{"compound": "In₂SiF₆", "space_group": "Fmmm", "system": "(013) facet, In termination above F, F and SiF₂", "method": "r²SCAN+rVV10", "γ_surf [J m-2]": 0.22}
{"compound": "AgMg₂InTe₄", "space_group": "I-42m", "system": "(101) facet, a half layer of Ag termination above Te", "method": "r²SCAN+rVV10", "γ_surf [J m-2]": 0.50}
{"compound": "CaIn₂P₂", "space_group": "P6₃/mmc", "system": "(0001) facet, In termination above P", "method": "r2SCAN", "γ_surf [J m-2]": 1.03}
{"compound": "La₅ZnTe₄", "space_group": "I4/m", "system": "(110) facet, LaTe termination above Te", "method": "r²SCAN+rVV10", "γ_surf [J m-2]": 0.79}
{"compound": "SrLaZn₂Si₂", "space_group": "P-3m1", "system": "(0001) facet, a half layer of Sr termination above ZnSi", "method": "r2SCAN", "γ_surf [J m-2]": 1.10}
{"compound": "Dion–Jacobson phase CsSr₂Nb₃O₁₀", "system": "(101) facet, a half layer of O termination above O and Sr", "method": "r2SCAN", "γ_surf [J m-2]": 0.82}
{"compound": "ScCrC₂", "space_group": "P6₃/mmc", "system": "(10-12) facet, C termination above Cr", "method": "r2SCAN", "γ_surf [J m-2]": 2.07}
{"compound": "SrSe₂O₅", "space_group": "P-1", "system": "(010) facet, O termination above O and O", "method": "r2SCAN", "γ_surf [J m-2]": 0.28}
{"compound": "CaSnO₂S", "space_group": "P4mm", "system": "(100) facet, a half layer of SnOS termination above CaO", "method": "r2SCAN", "γ_surf [J m-2]": 1.05}
{"compound": "AuSn₄", "space_group": "I4₁/a", "system": "(001) facet, a half layer of Au termination above 2 Sn", "method": "r2SCAN", "γ_surf [J m-2]": 0.28}
{"compound": "Fe₁₀O₁₁", "space_group": "P-1", "system": "(010) facet, a half layer of O termination above Fe and O", "method": "r²SCAN+U", "γ_surf [J m-2]": 1.05}
{"compound": "LiCa₄B₃N₆", "space_group": "Im-3m", "system": "(100) facet, a half layer of Ca termination above N", "method": "r2SCAN", "γ_surf [J m-2]": 1.34}
{"compound": "Sc₄Mg₃Hf", "space_group": "P4/mmm", "system": "(100) facet, a half layer of Sc termination above Mg₃Hf", "method": "r2SCAN", "γ_surf [J m-2]": 1.42}
{"compound": "Heusler ScAg₂In", "system": "(110) facet, ScAg₂In termination above ScAg₂In", "method": "r2SCAN", "γ_surf [J m-2]": 1.18}
{"compound": "Zn3Sn2O7", "space_group": "Cmc21", "system": "(110) surface, ending in O over Zn", "method": "r2SCAN", "γ_surf [J m-2]": 1.51}
{"compound": "Ca₂PdCu", "space_group": "P2₁/m", "system": "(100) facet, 2 Ca termination above PdCu", "method": "r2SCAN", "γ_surf [J m-2]": 0.53}
{"compound": "BaSrMgAsP", "space_group": "Cmc21", "system": "(100) surface, ending in BaSrMgAsP over BaSrMgAsP", "method": "r²SCAN+rVV10", "γ_surf [J m-2]": 1.05}
{"compound": "BaCrO₄", "space_group": "Pnma", "system": "(001) facet, O termination above O and Ba", "method": "r2SCAN", "γ_surf [J m-2]": 0.37}
{"compound": "Tb5S7", "space_group": "C2/m", "system": "(010) surface, ending in Tb5S7 over Tb5S7", "method": "r2SCAN", "γ_surf [J m-2]": 1.17}
{"compound": "BaSO4", "space_group": "Pnma", "system": "(001) surface, ending in O over O and Ba", "method": "r2SCAN", "γ_surf [J m-2]": 0.40}
{"compound": "SrMg₂O₃", "space_group": "Immm", "system": "(010) facet, SrMg₂O₃ termination above SrMg₂O₃", "method": "r2SCAN", "γ_surf [J m-2]": 1.09}
{"compound": "rock-salt BaSe", "space_group": "Fm-3m", "system": "(110) surface, ending in half a plane of BaSe over BaSe", "method": "r²SCAN+rVV10", "γ_surf [J m-2]": 0.65}
{"compound": "ScSnTaO₆", "space_group": "P4₂nm", "system": "(100) facet, 3 O termination above ScSnTa", "method": "r2SCAN", "γ_surf [J m-2]": 1.32}
{"compound": "TcAl₆", "space_group": "Cmcm", "system": "(110) facet, Al termination above 2 Al", "method": "r2SCAN", "γ_surf [J m-2]": 1.38}